Simulation summary

formula & symmetry & system & functional & remark & result \\
\hline
CuTiGe & P63mc & neutral Cu vacancy, 36-atom cell & SOGGA & - & electronic DOS in a window of about ±0.4 eV centered on the Fermi energy 0.519 states/eV per atom \\
Y2RuNi3Ga4 & P-4m2 & Sn substituting for Ga (site 2 of 3), 1 in 16 & r2SCAN & - & electronic DOS in a window of about ±0.4 eV centered on the Fermi energy 0.542 states/eV per atom \\
rock salt GaTe & #225 & point defect B$_{\mathrm{Te}}$, 1 in 16 & HSE06 & - & electronic DOS in a window of about ±0.4 eV centered on the Fermi energy 0.312 states/eV per atom \\
Hf3Si & Pm-3n & Zr substituting for Hf, 1 in 24 & PBEsol & - & electronic DOS in a window of about ±0.4 eV centered on the Fermi energy 1.075 states/eV per atom \\
monoclinic Sb$_3$AsTe$_3$ & #12 & neutral point defect V$_{\mathrm{As}}$, 42-atom cell & rVV10 & - & electronic DOS in a window of about ±0.4 eV centered on the Fermi energy 0.284 states/eV per atom \\
GaB3N2P2 & Cm & neutral B-on-Ga antisite (3-fold site), 32-atom cell & LDA & - & electronic DOS in a window of about ±0.4 eV centered on the Fermi energy 0.111 states/eV per atom \\
rhombohedral Mg$_4$ZrNb$_3$N$_8$ & #166 & - & HSE06 & - & electronic DOS in a window of about ±0.4 eV centered on the Fermi energy 0.210 states/eV per atom \\
Rh2NiInC & P4/mmm & neutral In vacancy, 30-atom cell & HSE06 & - & electronic DOS in a window of about ±0.4 eV centered on the Fermi energy 0.262 states/eV per atom \\
trigonal InAl$_3$N$_2$P$_2$ & #156 & - & TM & - & electronic DOS in a window of about ±0.4 eV centered on the Fermi energy 0.123 states/eV per atom \\
monoclinic W$_2$MoAl$_8$ & #12 & point defect In$_{\mathrm{Al}}$ (next to 7 Al and 5 W), 1 in 24 & HSE06 & doubtful: the average over energy may be far from the value at the Fermi level itself, and can even change the other way & electronic DOS in a window of about ±0.4 eV centered on the Fermi energy 0.120 states/eV per atom \\
orthorhombic Ta$_2$CuCo$_3$Al$_3$ & #38 & - & mBEEF & - & electronic DOS in a window of about ±0.4 eV centered on the Fermi energy 0.577 states/eV per atom \\
U2N3 & P-3m1 & P substituting for N (4-fold site), 1 in 18 & LDA & - & electronic DOS in a window of about ±0.4 eV centered on the Fermi energy 1.476 states/eV per atom; spin polarization P close to the Fermi level 41.99 %; total spin magnetic moment of the cell 15.88 μB; highest spin magnetic moment among all atomic sites 1.095 μB \\